Within DFT (PBEsol), ordered Hf0.5Ti0.5N (space group P4/mmm) (remark: doubtful) is found to have an energy of mixing from HfN and TiN in the Fm-3m structure of 38.97 meV/atom.